Calculated properties

| Crystal | Symmetry | System | Theory | Remark | Substitution energy E_sub [eV] |
|---|---|---|---|---|---|
| hexagonal perovskite NiBaO₃ | - | point defect Mo_Ni, site fraction 1/6 | r²SCAN | - | -3.91 |
| ordered Ta₀.₅Nb₀.₅W₁.₇₅Mo₀.₂₅ | P3m1 | point defect Ti_Nb (14-fold site), site fraction 1/6 | GAM | - | 0.29 |
| ZnHg₅S₃Se₃ | P3m1 | point defect Sb_S (site 3 of 3), site fraction 1/9 | PBEsol+D3(BJ) | doubtful: it includes the strain energy of another functional's geometry | 2.01 |
| Sb3AsS6 | P21/m | Bi substituting for S (site 3 of 6), 1 in 24 | LDA | doubtful: it includes the strain energy of another functional's geometry | 1.31 |
| AlB₂P₃ | P6₃mc | point defect Ge_B (site 2 of 2), site fraction 1/16 | BEEF-vdW | - | 1.70 |
| Pd₂Si | P31m | point defect Ca_Pd (4-fold site), site fraction 1/18 | PBEsol | - | 1.90 |
| Ta₃Si₅C₈ | Pm | point defect Ga_Si (site 4 of 5), site fraction 1/10 | HSE06 | - | 0.35 |
| AgNCO | P2₁/m | point defect Se_C, site fraction 1/8 | HSE06 | doubtful: it includes the strain energy of another functional's geometry | 3.07 |
| BiAgRb₂Cl₆ | I4/m | point defect S_Cl (4-fold site), site fraction 1/18 | MACE-MPA-0+D3(BJ) (machine-learned potential) | - | 2.06 |
| L12 Ni₃Ge | Pm3̄m | point defect Cu_Ge, site fraction 1/8 | PBEsol | - | 1.83 |
| MoW₂VSi₈ | P4/mmm | point defect Sb_Si (next to 5 Si, 4 V and 1 W), site fraction 1/32 | r²SCAN | - | 1.80 |
| Hf3Ta4NbC8 | P2/m | Zr substituting for Ta (site 1 of 3), 1 in 8 | r²SCAN | - | -0.48 |
| Al₂CuZr | P4/mmm | point defect Ga_Al, site fraction 1/16 | r²SCAN | - | -0.07 |
| SnGe2As4 | P-42m | Ga substituting for Ge, 1 in 8 | TM | doubtful: it includes the strain energy of another functional's geometry | -0.03 |
| Heusler SnCo₂Mn | - | point defect Pd_Mn, site fraction 1/8 | r²SCAN | - | 0.73 |
| In2Ga3N5 | I-4m2 | O substituting for N (site 2 of 3), 1 in 25 | PBEsol | - | -1.90 |